{"formula": "clean Ge(001)-2×1, with its top layer of Si", "case": "reaction Ge2H6(g) → GeH3* + GeH3* (dissociative adsorption; the two halves go to facing atoms of two dimer rows) at whichever two nearby dimer atoms give the lowest path (bare Si and bare Si), 2.56 nm² cell", "xc": "rev-vdW-DF2//r2SCAN+rVV10", "remark": "r2SCAN+rVV10 missed its lab check on barriers; a state with two lone dangling bonds may have a lower, spin-polarized form", "ΔE‡ (from the adsorbed state) [eV]": 0.56, "energy of the transition state above the separated reactants [eV]": -0.05, "activation energy for the back reaction [eV]": 1.77, "E_a,overall (largest energy increase from any state to a later one) [eV]": 0.56}
{"formula": "hydroxylated ZrO2(-111) in the monoclinic phase, with 4.5 bridging OH/nm²", "case": "reaction O-H* + HfCpCl3 → O-HfCl3* + CpH (HfCpCl3 = trichloro(cyclopentadienyl)hafnium), lateral cell area: 1.33 nm²", "xc": "r2SCAN+rVV10", "remark": "this method missed its lab check on barriers; a higher saddle may lie on the way; includes a rearrangement of the surface", "barrier height measured from the adsorbed state [eV]": 1.10}
{"formula": "otherwise Cl-terminated Si(001)-(2×1)", "case": "reaction SnH4(g) → SnH3* + H* (dissociative adsorption) at the two atoms of one dimer (bare Si and bare Si), periodic cell with a 2.36 nm² cross section", "xc": "r2SCAN+rVV10", "remark": "this method missed its lab check on barriers", "intrinsic activation energy (adsorbed state to transition state) [eV]": 0.01, "ΔE_TS (vs. separated reactants) [eV]": -0.90, "backward energy barrier [eV]": 1.86}
{"formula": "amorphous WO3 with an OH density of 4.1 nm⁻², as a model of native W oxide", "case": "reaction O-H* + Ru(EtCp)(NC4H4) → O-Ru(NC4H4)* + EtCpH (Ru(EtCp)(NC4H4) = (ethylcyclopentadienyl)(pyrrolyl)ruthenium), lateral cell area: 1.46 nm²", "xc": "HSE06-D3(BJ)//r2SCAN+rVV10", "remark": "r2SCAN+rVV10 missed its lab check on barriers; a lower path may exist; one patch of a glass that a learned potential made", "barrier height measured from the adsorbed state [eV]": 1.61, "saddle-point energy relative to the isolated reactants [eV]": 0.02}